Simulation summary

grain boundary diffusion of Cl in bcc W along the Σ3(112)[1-10] symmetric tilt boundary; PBEsol (remark: the same calculation in r2SCAN missed its lab check; may depend on the cell's width; metastable, as the host can rebuild around the defect); activation energy in the easiest direction minus the bulk value: -0.71 eV; ΔQ + E<sub>seg</sub> for the direction of lowest activation energy, with ΔQ = Q<sub>gb</sub> − Q<sub>bulk</sub>: -1.41 eV
O diffusion along the Σ11 (332)[1-10] symmetric tilt grain boundary in bcc Mo; PBEsol (remark: the same calculation in r2SCAN missed its lab check; the path in the bulk is nearly flat, and its top is unsure); activation energy in the easiest direction minus the bulk value: 1.22 eV; ΔQ + E<sub>seg</sub> for the direction of lowest activation energy, with ΔQ = Q<sub>gb</sub> − Q<sub>bulk</sub>: -1.34 eV
Cl diffusion along the Σ5(210)[001] STGB in fcc Ag; r²SCAN (remark: this method missed its lab check; may depend on the cell's width); activation energy in the easiest direction minus the bulk value: -0.58 eV; ΔQ + E<sub>seg</sub> for the direction of lowest activation energy, with ΔQ = Q<sub>gb</sub> − Q<sub>bulk</sub>: -1.22 eV
Si self-diffusion along the Σ5 (310)[001] symmetric tilt grain boundary in diamond-cubic Si, charge 0; PBEsol (remark: not checked against measurements; not relaxed in its magnetic state; a lower path may exist); activation energy in the easiest direction minus the bulk value: -1.02 eV
V diffusion along the Σ7 (21-30)[0001] symmetric tilt grain boundary in hcp Ru; RPBE (remark: the same calculation in r2SCAN missed its lab check; may depend on the cell's width); activation energy in the easiest direction minus the bulk value: -2.54 eV; ΔQ + E<sub>seg</sub> for the direction of lowest activation energy, with ΔQ = Q<sub>gb</sub> − Q<sub>bulk</sub>: -2.95 eV